According to rev-vdW-DF2, Hf(CpH)(NH2)Cl adsorbed on Hf/N-terminated HfN(100) has a shortest bond from adsorbate Hf to surface N of 2.15 Å, a shortest bond from adsorbate Hf to surface Hf of 3.13 Å, a shortest bond from adsorbate C to surface Hf of 2.53 Å, a shortest bond from adsorbate Cl to surface Hf of 2.66 Å, a shortest bond from adsorbate N to surface Hf of 2.25 Å and a longest Hf-C bond length within the adsorbate of 2.55 Å.